DFT results

Within DFT (PBEsol), the (11-20) surface of ordered Si0.25Ge0.75 (P3m1) (H-capped slab of thickness 6.0 Å) is found to have a calculated smallest valence-to-conduction band gap at the same k-point of 2.324 eV.
A nanosheet of Mo3Se5Te (Cm) (2 layers thick) was studied in HSE06@PBE, where its calculated smallest valence-to-conduction band gap at the same k-point equals 1.657 eV.